DFT results

At the r²SCAN level, the Ga vacancy at the Ga core of the 30° Shockley partial in GaSb in F-43m (Burgers vector 1/6⟨112⟩, line along ⟨110⟩, glide plane (111), core structure: glide set, with its core atoms paired along the line, one defect per 17.3 Å of line) (remark: not checked against measurements; includes the potential of a charged line, which depends on the cell) shows a charge transition level ε(0/-1) at the dislocation core, relative to the bulk VBM of 0.16 eV.